Compound  Space group  Case  Functional  Remark  Result  experiment
BAl4As5  I-4  -  MACE-MPA-0 (machine-learned potential)  -  elastic stiffness coefficient c44 46.00 GPa; VRH Poisson's ratio 0.310; HV (empirical estimate) 5.362 GPa; longitudinal acoustic velocity (polycrystalline average) 5.796 km s⁻¹; polycrystalline transverse sound velocity 3.042 km s⁻¹; Debye temperature from elastic constants 365.1 K  -
antiperovskite Co4N  -  ε = +2% along [111], all other strain components zero  DFT (r2SCAN)  -  theoretical energy band gap 0.0 eV  -
ZrTi4HfN6  P3m1  -  DFT-PBEsol  -  formation energy per atom -1.9 eV/atom  -
ZnCd3Sb4P4  P1  -  HSEsol  doubtful: it includes the strain energy of another functional's geometry  formation energy referenced to the C2 phases of CdSbP and ZnSbP -1.142 meV per atom  -
HfZrPtSe6  P3m1  [11-20], [1-100] shear strain component = +2.25%  r2SCAN+D3(BJ)  without LO-TO splitting  maximum zone-center phonon frequency (no LO-TO splitting) 268 1/cm  -
Lu2HfN3  P-3m1  -  DFT (r2SCAN)  -  lattice parameter along the a axis 3.282 Å; cell parameter along the c axis 8.087 Å; ρ 12.56 g/cm^3; mean NN distance 2.301 Å; avg. distance from Hf to its 6 NNs 2.271 Å  -
paramontroseite VO2  Pnma  [001], [100] shear strain component = +5.4%  HISS  doubtful  theoretical energy band gap 2.3 eV  unstrained VO2 (monoclinic M): band gap = 0.7 eV (approximate, insulating low-temperature phase)
kesterite Cu2ZnSnSe4  I-4  [110], [001] shear strain component = +1.5%  HISS  -  theoretical Eg^dir 1.401 eV; strain energy per atom 0.651 meV per atom; shear stress σs 0.600 GPa  unstrained Cu2ZnSnSe4 (kesterite, I-4): band gap = 1.0 eV (approximate value)